DFT results

Crystal	Case	Method	Remark	Result
O-site S in free-standing SnO single layer	-	r2SCAN+rVV10	the same atoms are lower as another defect; such values missed their lab check	(+/2+) CTL above the VBM -0.76 eV; (+/2+) CTL below the CBM 4.18 eV; position of the +2/+1 defect transition level relative to E_vac -6.61 eV
AlN with 25% cation-site Sc doping in the layered-hexagonal (h-BN-type) phase, layers held planar	epitaxially strained to the (0001) plane of the wurtzite phase at -1% biaxial strain, single Al₃₆Sc₁₂N₄₈ SQS	LDA	not checked against measurements	energy relative to the wurtzite film 311.2 meV per formula unit
α-cristobalite SiO₂(101) surface with 4.9 single silanol groups per nm²	O atom (in a molecule with no bond to the surface; bonded to H and C; accepting 2 H bonds from O, donating an H bond to O) of intact adsorbed BuOH, surface concentration Γ = 0.61 nm⁻²	r2SCAN ΔSCF on r2SCAN+rVV10 geometries	not checked against measurements	core-level O 1s binding-energy shift (relative to O bonded to H and C in gaseous BuOH) 0.13 eV; initial-state part of the O 1s shift (relative to O bonded to H and C in gaseous BuOH) 1.36 eV; final-state (screening) part of the O 1s shift (relative to O bonded to H and C in gaseous BuOH) -1.23 eV
layered hexagonal (held flat) Ga0.75Sc0.25N with Lu on 8.33% of the cation sites	stress-free, one quasi-random Ga32Sc12Lu4N48 cell	r2SCAN+rVV10	-	crystal volume per cation-sublattice site 23.82 Å3; axial ratio 1.323